Simulation summary

formula; space group; method; volume [Å³/atom]
ordered CuIn0.5Al0.5S2; I-42m, #121; r2SCAN meta-GGA; 19.7